Cs$_{2}$KCrCl$_{6}$ (Fm$\bar{3}$m) was studied in HSE06 with independent particles, where its Abbe value based on the HSE06 electronic structure equals 31.5, its HSE06 high-frequency dielectric constant in the independent-particle approximation equals 2.83 and its linear absorption coefficient at a wavelength of 193 nm from HSE06 hybrid-functional bands equals 55.35 per μm.
Within HSE06 with independent particles, SrMn$_{2}$F$_{6}$ (P$\bar{3}$1m) is found to have an Abbe value based on the HSE06 electronic structure of 85.3, a HSE06 high-frequency dielectric constant in the independent-particle approximation of 2.06 and a linear absorption coefficient at a wavelength of 193 nm from HSE06 hybrid-functional bands of 1.11 per μm.